DFT (LDA) predicts that Cr1 N3 Nb1 Ti1 [#107] (remark: not the ground state) has an E_form of -1.39 eV/atom.
rVV10 gives ordered Mo0.5W0.5NbSe4 [#25] (remark: without LO-TO splitting) a highest Γ-point phonon frequency of 300 cm-1.
DFT-r2SCAN gives Nb8Re [I4/mmm] (at 12 GPa) an electronic density of states near the Fermi level (within about 0.2 eV) of 1.008 states/eV per atom.
DFT-r2SCAN gives Ag1 Au1 Co1 Sn2 [#156] (spins antiparallel between neighbouring (10-11) planes) an electronic density of states near the Fermi level (within about 0.4 eV) of 0.412 states/eV per atom and a max. atomic spin moment ms of 0.411 μ_B.
PET-OMat-S (machine-learned potential) predicts that Co1 Fe5 Pt6 [#65] (remark: without LO-TO splitting) has a highest Γ-point phonon frequency of 251 cm-1.
DFT-PBEsol gives D03 Fe3Ga [Fm-3m] an incompressibility of 203 GPa.
DFT-HSE06 predicts that Rb4NaInLi2Te4 [I-42m] has a theoretical bandgap energy of 1.50 eV.
PET-OMat-S (machine-learned potential) gives Ag4 Cu1 In3 [#10] an isotropic shear modulus μ (Hill approximation) of 8.72 GPa, a VRH Young's modulus of 25.05 GPa, a ν (Hill average) of 0.436, a longitudinal sound velocity vl (polycrystalline) of 2.917 km s⁻¹, a S-wave velocity of the polycrystalline material of 0.985 km s⁻¹ and a ΘD (elastic) of 124.2 K.
mBEEF gives Ag7 Cu1 [#123] (under biaxial strain of +2% in the (110) plane, other dimensions fixed) an electronic density of states near the Fermi level (within about 0.2 eV) of 0.276 states/eV per atom.
DFT-PBEsol predicts that Pd1 U1 Zn1 [#189] (remark: not the ground state) has an electronic density of states near the Fermi level (within about 0.2 eV) of 1.659 states/eV per atom, a degree of spin polarisation around EF of 49.12 % and a max. atomic spin moment ms of 1.815 μ_B.
Experiment gives unstrained SnSe (orthorhombic, Pnma) a hole mass of 0.15 m_e (density-of-states). r2SCAN+rVV10 gives β-SnSe [Cmcm] (+3% biaxial strain in the (001) plane) (remark: doubtful: the gap is so narrow that the bands may be inverted) a reciprocal of the direction-averaged inverse hole effective mass of 0.113 mₑ.
DFT-PBEsol gives Ag1 Au1 Ni1 Sn1 [#156] (pressure: 5 GPa) an electronic density of states near the Fermi level (within about 0.2 eV) of 0.398 states/eV per atom.
SevenNet-l3i5 (machine-learned potential) predicts that Sr3PbH2 [Cmcm] (remark: doubtful: it relaxed to a cell whose proportions differ from the given one's by over 8%; without LO-TO splitting) has a highest Γ-point phonon frequency of 1039 cm-1.
DFT-r2SCAN gives TiMoAs2 [Pmc21] an atomic volume of 16.7 Å3/atom.
GFN1-xTB (tight binding) gives ordered TiSe2.5S0.5 [#6] an electronic density of states near the Fermi level (within about 0.2 eV) of 0.366 states/eV per atom.
DFT-HSE06 predicts that Cd1 Cl6 Cs1 Y1 [#149] (remark: doubtful) has a reciprocal of the direction-averaged inverse hole effective mass of 8.031 mₑ.
DFT-PBEsol predicts that Zn2SnGeN4 [Pmn21] (+0.75% biaxial strain in the (010) plane) has an atomic volume of 12.4 Å3/atom.
DFT-r2SCAN gives Pb2Cd2SSe3 [Cm] (at 4.5 GPa) a reciprocal of the direction-averaged inverse hole effective mass of 0.474 mₑ.
PET-OMat-S (machine-learned potential) gives Mn1 S4 Y2 [#227] (uniaxial strain ∥ [001]: +3%) an energy difference ΔE with respect to the unstrained lattice of 3.701 meV/atom and an applied uniaxial stress (σ > 0 for tension) of 1.771 GPa.
DFT (LDA) predicts that ZnAt2 [I-42d] (remark: doubtful: it relaxed to a cell whose proportions differ from the given one's by over 8%) has an electron effective mass m* of 0.15 mₑ.
DFT-r2SCAN predicts that elpasolite cesium sodium scandium chloride (-1% (001) biaxial strain) has an energy difference ΔE with respect to the unstrained lattice of 0.949 meV/atom and an average of the two in-plane principal stresses (tension taken as positive) of -0.539 GPa.
mBEEF gives Co4 Ge3 Ti1 [#139] (+2.4% (001) biaxial strain) an electronic density of states near the Fermi level (within about 0.2 eV) of 0.245 states/eV per atom, a degree of spin polarisation around EF of 64.10 % and a max. atomic spin moment ms of 1.052 μ_B.
DFT-PBEsol predicts that Ga2 O5 Zr1 [#63] has a reciprocal of the direction-averaged inverse hole effective mass of 1.479 mₑ and a median optical excitation energy of 8.563 eV.
PET-OMat-S (machine-learned potential) gives Si5 Sn1 [#13] an E_form of 0.08 eV/atom.